## P at the Σ3 (110) twist grain boundary in bcc Mo, substituting for Mo, 2.37 solute atoms per nm²
r2SCAN meta-GGA results
remark: the solute changed the boundary's structure
shortest P-Mo distance: 2.55 Å
Bader charge of the P solute: -1.06 e
expansion normal to the boundary, relative to the clean one: -0.09 Å

## a-InGaZnO$_4$ with interstitial O, peroxide site, bond lengths at q = 0: O(1)–Ga 1.91 Å, O(1)–Ga 2.08 Å, O(2)–Zn 2.00 Å, O(2)–In 2.17 Å
HSE06 (relaxed in HSE06) results
remark: a learned potential made the glass; not checked against measurements, and a related check on crystals missed; one site in one model; includes a lasting rearrangement of the glass; a lower form of another sort isn't counted
effective correlation energy U: -1.14 eV

## N2 adsorbed on Co/Si-terminated CoSi2(110)
detailed balance with unit sticking on r2SCAN+rVV10//rev-vdW-DF2 results
remark: the same calculation in rev-vdW-DF2 missed its lab check on binding energies
log10 of the desorption rate constant in s⁻¹ (200 °C): 8.5
log10 of the desorption rate constant in s⁻¹ (300 °C): 9.7
log10 of the desorption rate constant in s⁻¹ (400 °C): 10.5

## amorphous gallium-zinc oxide (5:1 Ga:Zn), Ga atom (neighbours O at 1.83, 1.84 and 1.92 Å; H at 1.55 Å; nearest metal Ga at 3.03 Å; 1.55 Å from the defect) at an O vacancy holding one H (charge 0; as H on metal; the missing O was bonded to 3 Ga; nearest metals Ga at 1.9 Å, Ga at 1.9 Å, Ga at 2.0 Å, Ga at 3.6 Å and Zn at 3.7 Å)
HSE06 on r2SCAN geometries results
remark: not checked against measurements; a learned potential made the glass; this method's Ga and In couplings were 30 to 70% too small in two measured radicals; the isotropic part lacks core polarization; this form is never the stable one in HSE06
isotropic ⁶⁹Ga hyperfine coupling: 195 MHz
principal ⁶⁹Ga hyperfine value (smallest in size): 183 MHz
principal ⁶⁹Ga hyperfine value (middle in size): 185 MHz
principal ⁶⁹Ga hyperfine value (largest in size): 218 MHz

## amorphous Si3N4 with 4.3 NH2 and 4.3 NH per nm², reaction N-H* + MoCl5 → N-MoCl4* + HCl at a full inhibitor layer of dichlorodimethylsilane (bound by SiMe2Cl2 + H* → SiC2H6Cl* + HCl; 2.6 per nm²), less one molecule per cell,, 1.16 nm² cell, gas at 10 Pa
transition-state theory on HSE06-D3(BJ)//r2SCAN+rVV10 results
remark: not checked against measurements; its edge-sharing tetrahedra may be unusually reactive; one patch of a glass that a learned potential made; the slab has a lower form; with estimated vibrations
Arrhenius activation energy of the reaction from the adsorbed state (400 °C): 1.12 eV
log10 of the rate constant of the reaction from the adsorbed state in s⁻¹ (400 °C): 4.8
log10 of the reverse rate constant in s⁻¹ (400 °C): 4.2
log10 of the reaction probability per collision (400 °C): -4.0

## gaseous SiI2⁻, doublet, anion of: diiodosilylene
ωB97X-D3(BJ) results
harmonic wavenumber (mode 1 of 3 in ascending order): 73 cm-1
harmonic wavenumber (mode 2 of 3 in ascending order): 283 cm-1
harmonic wavenumber (mode 3 of 3 in ascending order): 301 cm-1

## TaN in P-62m, interstitial Cl, another low site, Cl takes a site of N and pushes that atom out, Cl next to 5 Ta and 6 N, host N displaced off the lattice sites, 0.16 Å from the nearest ideal N site
RPBE on rescaled r2SCAN geometries results
remark: not checked against measurements; the small cell strains the interstitial, raising its energy
relative energy (above r2SCAN's most stable site, which has Cl next to 5 Ta and 3 N, host N displaced off the lattice sites; without zero-point energy): 0.08 eV

## amorphous mixed oxide of indium, gallium and zinc in the atomic proportions 3:1:2, In atom (bonded to 6 O; 3.67 Å from the defect) at an O vacancy (charge +2; the missing O was bonded to 3 In and 1 Zn; nearest metals In at 2.4 Å, In at 2.5 Å, In at 2.6 Å, Zn at 2.8 Å and In at 3.5 Å)
r2SCAN meta-GGA results
remark: such values missed their lab check, which had only other elements; a learned potential made the glass
quadrupole coupling C_Q of ¹¹⁵In: -104 MHz
field-gradient asymmetry η: 0.80

## tetragonal polymorph (P42/nmc) of ZrO$_2$ alloyed with germanium on 12.5% of the metal sites with the solute atoms clustered next to one another, variable-cell relaxation to zero stress, Zr$_{28}$Ge$_4$O$_{64}$ supercell
r2SCAN meta-GGA results
remark: the same calculation in r2SCAN+rVV10 missed its lab check
mean static permittivity (at fixed strain): 39.2
lowest principal static permittivity (at fixed strain): 18.9
middle principal static permittivity (at fixed strain): 46.0
highest principal static permittivity (at fixed strain): 52.8

## the transition state in the aqueous cleavage of the Ge-Si bond of GeH(SiH3)2-SiH3 (a cluster model of SiGe) by water, 3 further explicit waters, in pure water, direct path with no adduct; at this point: Ge-O forms, Ge-Si breaks and 4 H transfers
B3LYP-D4/C-PCM results
Ge-Si distance (bond to the leaving group): 3.399 Å
magnitude of the imaginary frequency: 371 cm-1
Ge-O distance (forming bond): 1.898 Å
angle between the forming bond and the bond to the leaving group: 176 degrees

## gaseous SbFCl2, name: dichlorofluoroantimony
ωB97M-V//ωB97X-D3(BJ) results
Sb 5p share of the extra electron's orbital in the relaxed anion: 78 %
Cl 3p share of the extra electron's orbital in the relaxed anion: 15 %
F 2p share of the extra electron's orbital in the relaxed anion: 4 %
root-mean-square radius of the extra electron's orbital in the relaxed anion: 1.9 Å

## O vacancy decorated with 2 F atoms near the amorphous HfO$_2$/amorphous InGa$_3$Zn$_2$O$_8$ interface, z = 1.4 Å into amorphous InGa$_3$Zn$_2$O$_8$, with z = 0 at interface 1
HISS results
remark: one site in one model; shallow levels aren't counted
stable charge across the gap of amorphous InGa3Zn2O8: 0.00 e

## Ru(CH2CHCCH2)(PhEt) adsorbed on Ru(10-15), PhEt: ethylbenzene
optB88-vdW//rev-vdW-DF2 results
remark: the same calculation in rev-vdW-DF2 missed its lab check; some starts fell apart, so it may be short-lived
formation energy (against Ru(s), CH4(g) and H2(g)): 7.93 eV

## NH$_3$(a) → NH$_2$(a) + H(a) on RhAl(110)-Al/Rh
RPBE//rev-vdW-DF2 results
activation barrier from the adsorbed reactant: 1.21 eV
energy of the transition state relative to the gas-phase reactant: 0.77 eV

## zincblende silicon carbide, interstitial Fe (Fe$_{i}$)
r2SCAN meta-GGA results
Bader charge of the Fe atom (defect charge +2): 0.21 e
Bader charge of the Fe atom (defect charge 0): 0.09 e

## Ni (nickel) in Fm-3m, F–vacancy complex, 1 bar F$_2$ atmosphere, ferromagnetic host with equilibrium vacancy content, ignoring any compound formation
PBEsol on rescaled RPBE geometries results
remark: not checked against measurements
log10 of the solubility in F atoms per host atom (100 °C): -11.6
log10 of the solubility in F atoms per host atom (400 °C): -7.5
log10 of the solubility in F atoms per host atom (800 °C): -5.5